PBEsol run on rhombohedral ordered Na₀.₆Li₀.₄F in R3̄m, No. 166, under uniaxial strain of +3% in the [0001] direction finished: unit-cell parameter a = 3.073 Å, c = 39.52 Å, volumetric mass density = 2.742 g cm⁻³, mean nearest-neighbor separation = 2.179 Å, minimum first-shell distance around Li = 2.114 Å, distance from lithium to the furthest atom in its first coordination sphere = 2.114 Å
PBE run on trigonal Nb₃Mn₈Si in P3m1, No. 156 finished: unit-cell parameter a = 4.757 Å, c = 7.821 Å
PBEsol run on GeSi5 in P3m1, at 3 GPa finished: unit-cell parameter a = 3.836 Å, c = 9.382 Å, volumetric mass density = 2.960 g cm⁻³, mean nearest-neighbor separation = 2.337 Å, minimum first-shell distance around Ge = 2.361 Å, distance from germanium to the furthest atom in its first coordination sphere = 2.381 Å
PBE run on orthorhombic TiNbVN₃ in Imm2, No. 44, under uniaxial strain of +3% in the [100] direction finished: unit-cell parameter a = 3.095 Å, lattice parameter b = 4.275 Å, c = 8.987 Å, volumetric mass density = 6.529 g cm⁻³, mean nearest-neighbor separation = 2.116 Å, minimum first-shell distance around Nb = 2.138 Å